Simulation summary

Compound; Method; Remark; Energy of the substitutional Ti above the most stable state of Ti there [eV]; Energy of the pair of substitutional Ti and a vacancy on Rh sites above the most stable state of Ti there [eV]; Energy of the Ti interstitial or interstitialcy above the most stable state of Ti there [eV]
GB diffusion of Ti in fcc Rh, Σ9 (221)[1-10] symmetric tilt boundary; PBEsol; the same calculation in r2SCAN missed its lab check; 0.00; 1.36; 1.92